Q: What does PBEsol ΔSCF on r²SCAN+rVV10 geometries give for a Cl atom (in Cl2HSi; bonded to Si, and to Cu of the surface) of reacted SiHCl3 (split into Cl2HSi (on Cu) and Cl (on Cu)) on bare Cu(100) slab (adsorbed at an areal density of 0.99/nm²) (remark: its lab check passed, but had no case like this; other products may be lower)?
A: The Cl 2p3/2 BE (vs. EF, one-point calibration to experiment) is 198.95 eV.

Q: What does harmonic transition-state theory on RPBE//rev-vdW-DF2 give for the reaction Ni(tmeda)Cl2* + Si* → Ni(tmeda)Cl* + SiCl* on Ni/Si-terminated NiSi(010) (axes b < a < c) (tmeda: tetramethylethylenediamine) (remark: may include a sideways shift of the top layer, which this method favours; only an estimate, as no saddle converged; further bonds break past the saddle)?
A: The log10 of the reverse rate coefficient in s⁻¹ per surface site at 300 °C, for unit coverages of the reacting species is 4.1.